First-principles data

bare α-Al2O3(0001), Si atom (bonded to 3 H and N) of intact adsorbed SiH3(NiPr2), coverage 0.73 per nm²
functional: r²SCAN+rVV10
remark: at best metastable, as a reacted form is lower
distance from Si to its nearest bonded H neighbour: 1.47 Å
d_max(Si–H): 1.49 Å
r(Si-N): 1.82 Å
height above the topmost non-hydrogen atom of the adsorbate-free surface: 2.8 Å

clean NiSi(010) (Pnma setting, b the shortest axis), Si atom (bonded to 3 H and N, and to 2 Ni of the surface) of intact adsorbed trisilylamine, θ = 0.89 nm⁻²
functional: r²SCAN+rVV10
remark: the thin slab distorts; the surface is metastable, as it has a lower form; partly dissociated, with a bond stretched by over 18%; at best metastable, as a reacted form is lower
distance from Si to its nearest bonded H neighbour: 1.48 Å
d_max(Si–H): 1.70 Å
r(Si-N): 1.86 Å
minimum adsorbate–substrate bond length d(Si–Ni): 2.21 Å
maximum Si–Ni bond distance to the substrate: 2.31 Å
height above the topmost non-hydrogen atom of the adsorbate-free surface: 2.0 Å